Within MACE-MPA-0 (machine-learned potential), trigonal C3Ge3Ta5Zr (space group P3m1) is found to have a formation energy of 0.07 eV/atom.
Within PBEsol, SrAlGeH (space group P3m1) (+1% biaxial strain in the (10-10) plane) is found to have a volume of 19.1 Å³/atom.